Formula & Case & Theory & Remark & Result \\
\hline
bare RuAl(110) & ordered monolayer of the sulfonic acid C18H38O3S (R-SO3H → RSO3* + ½ H2, R = octadecyl), 3.19 molecules per nm², 2 per cell & BEEF-vdW on rev-vdW-DF2 geometries & not checked against measurements; r2SCAN+rVV10's magnetism here may be an artefact & reaction energy per molecule (from the uncoated surface and the gas, negative if favourable) -2.43 eV; work function of the uncoated surface 4.91 eV \\
pristine (110) surface of rutile TiO2 & ordered monolayer of the carboxylic acid C13H26O2 (R-COOH → RCOO* + H*, R = dodecyl, H* on a surface anion), molecular coverage 2.61 nm⁻², 1 per periodic cell & r2SCAN+rVV10 on rev-vdW-DF2 geometries & not checked against measurements; sensitive to the slab's thickness & reaction energy per molecule (from the uncoated surface and the gas, negative if favourable) -2.82 eV \\
pristine MgO(100) & ordered monolayer of the alcohol C10H5F17O (R-OH → RO* + H*, R = 1H,1H,2H,2H-perfluorodecyl, H* on a surface anion), molecular coverage 3.25 nm⁻², 2 per periodic cell & r2SCAN+rVV10 on rev-vdW-DF2 geometries & not checked against measurements; protons moved, so the layer isn't quite the equation's product & reaction energy per molecule (from the uncoated surface and the gas, negative if favourable) -1.76 eV \\
clean Co(0001) & ordered monolayer of the phosphonic acid C10H6F17O3P (R-PO(OH)2 → RPO3H* + ½ H2, R = 1H,1H,2H,2H-perfluorodecyl), molecular coverage 2.72 nm⁻², 1 per periodic cell & BEEF-vdW on rev-vdW-DF2 geometries & not checked against measurements & reaction energy per molecule (from the uncoated surface and the gas, negative if favourable) -1.68 eV; work function of the uncoated surface 5.14 eV \\
clean Rh(111) & ordered monolayer of the carboxylic acid C7H6O2 (R-COOH → RCOO* + ½ H2, R = phenyl), molecular coverage 3.22 nm⁻², 1 per periodic cell & optB88-vdW on rev-vdW-DF2 geometries & not checked against measurements & reaction energy per molecule (from the uncoated surface and the gas, negative if favourable) -1.27 eV \\
pristine AlN(10-10) & ordered monolayer of the sulfonic acid C8H18O3S (R-SO3H → RSO3* + H*, R = octyl, H* on a surface anion), molecular coverage 2.59 nm⁻², 2 per periodic cell & r2SCAN+rVV10 on rev-vdW-DF2 geometries & not checked against measurements & reaction energy per molecule (from the uncoated surface and the gas, negative if favourable) -5.79 eV \\
clean Ta(110) & ordered monolayer of the amine C6H7N (R-NH2 → RNH2*, R = phenyl), molecular coverage 3.72 nm⁻², 2 per periodic cell & BEEF-vdW on rev-vdW-DF2 geometries & not checked against measurements; a ring has leant over, and binds through its carbons & reaction energy per molecule (from the uncoated surface and the gas, negative if favourable) -1.00 eV \\
adsorbate-free β-phase Mo2N(001) & ordered monolayer of the carboxylic acid C9H18O2 (R-COOH → RCOO* + ½ H2, R = octyl), molecular coverage 5.54 nm⁻², 1 per periodic cell & BEEF-vdW on rev-vdW-DF2 geometries & not checked against measurements; r2SCAN+rVV10's magnetism here may be an artefact; the uncoated surface has a lower, rebuilt form & reaction energy per molecule (from the uncoated surface and the gas, negative if favourable) -2.46 eV \\